Within DD-PBE0 on HSE06 geometries, a native In interstitial (In_i) in zinc-blende InP (charge +2, spin 1/2, about Td symmetry, nucleus: P with 4 In at 2.52 to 2.57 Å, 4.96 Å from the atom with the most spin, mean of 12 alike) (remark: the isotropic part lacks core polarization) is found to have an isotropic hfcc a(³¹P) of 8.36 MHz and a ³¹P dipolar HFC A_dip (A∥ = A_iso + 2A_dip) of 1.00 MHz.
Within HSE, interstitial Ga in zinc-blende GaP [F-43m] (charge 0, spin 1/2, about Cs symmetry, nucleus: P with 5 Ga at 2.37 to 2.62 Å, 2.43 Å from the atom with the most spin, mean of 2 alike) (remark: this charge is never the stable one; the state is in doubt; the isotropic part lacks core polarization) is found to have an isotropic hfcc a(³¹P) of 181 MHz and a ³¹P dipolar HFC A_dip (A∥ = A_iso + 2A_dip) of 8.11 MHz.
Within PBEsol on HSE06 geometries, the P-B pair (P_Si–B_Si) in α-quartz SiO2 (charge +1, spin 1/2, about C1 symmetry, nucleus: P with 4 O at 1.51 to 1.54 Å, part of the defect, 3.87 Å from the atom with the most spin) (remark: the isotropic part lacks core polarization; in a test radical the isotropic part was over 25% off the all-electron value) is found to have an isotropic hfcc a(³¹P) of -2.90 MHz and a ³¹P dipolar HFC A_dip (A∥ = A_iso + 2A_dip) of 0.35 MHz.
The vacancy-P pair (V_Si–P_Ge) in zinc-blende SiGe (an ordered alloy, charge 0, spin 1/2, about Cs symmetry, nucleus: P with 3 Si at 2.30 Å, part of the defect, 3.86 Å from the atom with the most spin) was studied in PBEsol on HSE06 geometries (remark: the isotropic part lacks core polarization; in a test radical the isotropic part was over 25% off the all-electron value), where its isotropic hfcc a(³¹P) equals 14.8 MHz and its ³¹P dipolar HFC A_dip (A∥ = A_iso + 2A_dip) equals 2.09 MHz.
Within r2SCAN on HSE06 geometries, the P-P pair (P_Si–P_Si) in β-Si3N4 [No. 176] (charge +1, spin 1/2, about C1 symmetry, nucleus: P with 4 N at 1.58 to 1.67 Å, part of the defect, 3.11 Å from the atom with the most spin) (remark: this charge is never the stable one; the isotropic part lacks core polarization) is found to have an isotropic hfcc a(³¹P) of 128 MHz and a ³¹P dipolar HFC A_dip (A∥ = A_iso + 2A_dip) of 17.5 MHz.
Within HSE, P on Si's site next to a vacancy of C in 4H-SiC [P63mc] (4H polytype, charge +2, spin 1/2, on the quasi-cubic site of C and the quasi-cubic site of Si, about C3v symmetry, nucleus: P with 3 C at 1.81 Å, part of the defect and with the most spin) (remark: the isotropic part lacks core polarization) is found to have an isotropic hfcc a(³¹P) of 1039 MHz and a ³¹P dipolar HFC A_dip (A∥ = A_iso + 2A_dip) of 148 MHz.